Simulation summary

BaAl2O4 (space group P212121, orthorhombic), (010)-oriented surface, Ba2O2-terminated, with 2 Al beneath, from the bulk band edges by r2SCAN meta-GGA -> ionization potential 5.21 eV
CuRhSnS4 (space group Imma, orthorhombic), (011)-oriented surface, Cu-terminated, with 4 S beneath, from the bulk band edges by HSE06 hybrid DFT -> ionization potential 6.75 eV
Ca5Te3O14 (space group Cmce, orthorhombic), (110)-oriented surface, O-terminated, with O and 2 O beneath, from the bulk band edges by HSE06 hybrid DFT -> ionization potential 8.89 eV
YScN2 (space group R-3m, rhombohedral), (10-17)-oriented surface, terminated by a half layer of Sc, with N beneath, from the bulk band edges by r2SCAN meta-GGA -> ionization potential 2.93 eV
Ag2Al2Te3Se (space group C2, monoclinic), (110)-oriented surface, Ag-terminated, with Te beneath, from the bulk band edges by HSE06 hybrid DFT -> ionization potential 5.61 eV
Sr2ZnHfS5 (space group Cmc21, orthorhombic), (100)-oriented surface, Sr2ZnHfS5-terminated, with Sr2ZnHfS5 beneath, from the bulk band edges by HSE06 hybrid DFT -> ionization potential 5.62 eV
MgCdTe2 (space group Cm, monoclinic), (010)-oriented surface, MgCdTe2-terminated, with MgCdTe2 beneath, from the bulk band edges by HSE06 hybrid DFT -> ionization potential 6.06 eV
Na3MgHP2O8 (space group P-1, triclinic), (101)-oriented surface, terminated by a half layer of NaH, with NaO beneath, from the bulk band edges by HSE06 hybrid DFT -> ionization potential 6.75 eV
MgMoN2 (space group P63/mmc), (10-11) surface, ending in half a plane of Mg over Mo, from the bulk band edges by r2SCAN meta-GGA -> ionization potential 3.44 eV
Zn3In2O6 (space group P21/m, monoclinic), (001)-oriented surface, terminated by 3 O, with 3 Zn beneath, from the bulk band edges by HSE06 hybrid DFT -> ionization potential 7.24 eV
RuSeS (space group P213), (110) surface, ending in S over Ru2SeS, from the bulk band edges by r2SCAN meta-GGA -> ionization potential 5.46 eV
SrGaAlTe4 (space group P4/nbm, tetragonal), (110)-oriented surface, terminated by a half layer of Sr, with Te beneath, from the bulk band edges by r²SCAN+rVV10 -> ionization potential 4.18 eV
Cu2In2SeS3 (space group C2, monoclinic), (20-1)-oriented surface, S-terminated, with In beneath, from the bulk band edges by HSE06 hybrid DFT -> ionization potential 5.93 eV
cinnabar-type HgO, (11-20)-oriented surface, O-terminated, with 2 Hg beneath, from the bulk band edges by r²SCAN+rVV10 -> ionization potential 6.88 eV
MgHgSe2 (space group R3m, rhombohedral), (01-18)-oriented surface, terminated by HgSe (out of MgHgSe2), with MgHgSe2 beneath, from the bulk band edges by HSE06 hybrid DFT -> ionization potential 6.27 eV
C12H10N2O4SZn (space group C2/c, monoclinic), (010)-oriented surface, terminated by 2 O, with S, 2 O, a half layer of H, Zn, C2H2, C2N2 and C4H2 beneath, from the bulk band edges by HSE06 hybrid DFT -> ionization potential 9.14 eV
BaGe2P2 (space group P42mc), (100) surface, ending in half a plane of Ba over Ge, from the bulk band edges by r2SCAN meta-GGA -> ionization potential 2.25 eV
AlPO4 (space group P6222), (10-12) surface, ending in O over O, from the bulk band edges by r2SCAN meta-GGA -> ionization potential 9.32 eV
calcium-ferrite-type CaCr2O4, (001)-oriented surface, O-terminated, with CaO beneath, from the bulk band edges by r²SCAN+U -> ionization potential 5.50 eV
CoV2Se4 (space group C2/m), (40-1) surface, ending in Co0.5Se0.5 (out of CoSe2) over half a plane of V, half a plane of Se, half a plane of Se, half a plane of V, Co0.5Se1.5 (out of CoSe2) and V, from the bulk band edges by HSE06 hybrid DFT -> ionization potential 5.02 eV
Zr2Ni2GaBi (space group I-42d, tetragonal), (101)-oriented surface, terminated by a half layer of Ni, with ZrBi, Ni and ZrGa beneath, from the bulk band edges by HSE06 hybrid DFT -> ionization potential 4.29 eV
palmierite-type Ba3V2O8, (10-11)-oriented surface, terminated by a half layer of Ba, with Ba and O beneath, from the bulk band edges by HSE06 hybrid DFT -> ionization potential 5.58 eV
HfGe2O6 (space group C2/c, monoclinic), (110)-oriented surface, O-terminated, with O and Hf beneath, from the bulk band edges by HSE06 hybrid DFT -> ionization potential 8.44 eV
C28H28Cu2I2N6S2 (space group P-1, triclinic), (01-1)-oriented surface, terminated by 2 H (out of C2H2), with 2 C (out of C2H2) and C2H2 beneath, from the bulk band edges by r²SCAN+rVV10 -> ionization potential 4.35 eV
LuWO4 (space group P2/c, monoclinic), (010)-oriented surface, terminated by 2 O, with Lu beneath, from the bulk band edges by r²SCAN+U -> ionization potential 5.67 eV
crednerite CuMnO2, (31-1)-oriented surface, CuMnO2-terminated, with CuMnO2 beneath, from the bulk band edges by r²SCAN+U -> ionization potential 4.74 eV
Cu2CdSiTeSe3 (space group Cm), (11-1) surface, ending in half a plane of Cd over Se, from the bulk band edges by r2SCAN meta-GGA -> ionization potential 5.04 eV
IrAs3 (space group Im-3), (110) surface, ending in As over 2 As, from the bulk band edges by r2SCAN meta-GGA -> ionization potential 4.47 eV
MgZn3Te4 (space group I-42m), (110) surface, ending in MgZnTe2 over Te, from the bulk band edges by r²SCAN+rVV10 -> ionization potential 5.49 eV
paraelectric SrBi2Ta2O9 (space group I4/mmm, tetragonal), (101)-oriented surface, terminated by a half layer of O, with Bi beneath, from the bulk band edges by HSE06 hybrid DFT -> ionization potential 6.93 eV
CaAl4O7 (space group C2/c), (100) surface, ending in half a plane of CaO over AlO2, from the bulk band edges by HSE06 hybrid DFT -> ionization potential 7.33 eV
CsReO4 (space group Pnma), (011) surface, ending in half a plane of O over Re, half a plane of O and O, from the bulk band edges by r2SCAN meta-GGA -> ionization potential 8.90 eV